Within PBEsol ΔSCF on r2SCAN+rVV10 geometries, a C atom (in C4F6; bonded to F and 2 C, and to Si of the surface) of reacted hexafluorobutadiene (turned into C5H3F6 (with CH3 from the slab, on Si)) on α-cristobalite SiO2(101) with OSiMe3 and OH coverages of 2.4 and 2.4 nm⁻² (coverage 0.61 per nm²) (remark: not checked against measurements; one of several forms of this termination; other products may be lower) is found to have a core-level C 1s binding-energy shift (relative to C bonded to 2 C and F in gaseous C4F6) of -2.11 eV.